DFT-r2SCAN run on Ti32CuC12N16 (R32), no spin finished: mass density = 5.11 g/cm3, energy of cohesion = 6.74 eV per atom, Fermi-level density of states = 0.30 per eV per atom